Computed values

With r2SCAN+rVV10, we obtain for Ca₂SnSiO₄IBr (P1̄) a magnetic moment of 0.00 μ_B/atom.